Calculated properties

stibnite Sb2S3 (Pnma), W on Sb's site, on the 4c site with 5 S neighbours at a mean 2.70 Å; hybrid DFT (HSE06); distance from the W atom to its nearest neighbour, S (charge +3): 2.24 Å; displacement of the W atom from the lattice site (charge +3): 0.31 Å; distance from the W atom to its nearest neighbour, S (charge +2): 2.34 Å; displacement of the W atom from the lattice site (charge +2): 0.31 Å; distance from the W atom to its nearest neighbour, S (charge +1): 2.38 Å; displacement of the W atom from the lattice site (charge +1): 0.25 Å